Calculated properties

Calculations on a neutral Mg vacancy in MgZnGe2O6 (Pmc21) (40-atom cell, from the pure elements) with DFT-PBE yield a formation energy of 8.32 eV. Calculations on neutral C at an interstitial site in HfZrTiN3 (P3m1) (pure-element reservoirs, 24-atom supercell) with DFT-PBE (remark: doubtful: it includes the strain energy of another functional's geometry) yield a formation energy of 4.45 eV. With AM05, we obtain for a neutral missing Si atom (site 6 of 6) in ordered Sn0.4Si0.6 (R3m) (Si-rich limit, 30-atom supercell) (remark: doubtful: it includes the strain energy of another functional's geometry) a formation energy of 1.51 eV. Calculations on a neutral In-on-Ga antisite (site 7 of 7) in InGa7Se8 (P3m1) (48-atom cell, from the pure elements) with PET-OMat-S+D3(BJ) (machine-learned potential) yield a formation energy of 0.21 eV. Calculations on a neutral Au-on-Cu antisite defect in YAuCu4 (F-43m) (pure-element reservoirs, 24-atom supercell) with DFT-PBE yield a formation energy of -0.32 eV. Calculations on a neutral Ga-on-Cd antisite defect in ordered CdIn0.5Ga1.5O4 (R-3m) (pure-element reservoirs, 28-atom supercell) with DFT-PBE (remark: doubtful: the cell, or its vacuum, may be too small for this result) yield a formation energy of -0.50 eV. Calculations on a neutral native In interstitial in In3AsSb2 (P-3m1) (pure-element reservoirs, 24-atom supercell) with DFT-PBEsol yield a formation energy of 0.78 eV. With MACE-MPA-0 (machine-learned potential), we obtain for a neutral Sn vacancy in NiAs-type SnCu (P63/mmc) (32-atom cell, Cu-rich) a formation energy of 1.37 eV.